Simulation summary

Task: estimate the r2SCAN-L result for Mg$_{3}$NiPd$_{2}$Ga$_{3}$ (space group P$\bar{6}$2m).
Answer: energy of formation -0.5 eV per atom

Q: What does optB88-vdW give for the neutral tungsten self-interstitial (W$_\text{i}$) in W$_{2}$TiMoSe$_{8}$ (space group Pmm2) (24-atom cell, from the pure elements) (remark: doubtful: it includes the strain energy of another functional's geometry)?
A: The defect formation energy is 2.6 eV.